Calculated properties

Crystal, Symmetry, System, Theory, Calculated Kane energy at the minimum direct band gap [eV]
Mg6GeO8, Fm-3m, "gap: G0W0, wavelength: 150, thickness: 500", DFT (r2SCAN), 9.44